Computed values

According to DD-PBE0 on HSE06 geometries, a pair made of a silicon substitutional on zinc and a vacant zinc site (Si_{Zn}–Va_{Zn}) in wurtzite OZn (charge +1, spin 1/2, about C1 symmetry, nucleus: Zn with 4 O at 1.93 to 2.01 Å, 2.01 Å from the atom with the most spin) (remark: the isotropic part lacks core polarization) has a ⁶⁷Zn isotropic hyperfine interaction A_iso of -17.5 MHz and an axial hyperfine parameter b(⁶⁷Zn) (where A∥ = a + 2b) of 2.25 MHz.